* Sc₂Se₃ (scandium sesquiselenide) (Fddd): r2SCAN magnetic moment 0.00 μB/atom
* Li₂ZrAu (F4̄3m): r2SCAN magnetic moment 0.17 μB/atom
* Ba2SmNbO6 (Fm-3m): r²SCANh (remark: 4f moments left out) magnetic moment 0.00 μB/atom
* Na4Be2O(BO3)2 (C2): r2SCAN magnetic moment 0.00 μB/atom
* CoRhTe₂I₂ (Cm): r²SCAN+rVV10 magnetic moment 0.00 μB/atom
* Li6Mn3O2F8 (P-4m2): r²SCAN+U magnetic moment 0.00 μB/atom
* Zr₂NiAs₂ (P6₃/mmc): r2SCAN magnetic moment 0.00 μB/atom
* Cs₂CuO₂ (I4/mmm): r2SCAN magnetic moment 0.00 μB/atom
* PdTeBr₆ (C2/c): r²SCAN+rVV10 magnetic moment 0.00 μB/atom
* ZnIn2S4 (Cmc21): PBE magnetic moment 0.00 μB/atom
* KNiF6 (R-3m): r²SCAN+U magnetic moment 0.62 μB/atom
* (POCl₃)(Cl₂) (P2₁/m): r²SCAN+D4 magnetic moment 0.00 μB/atom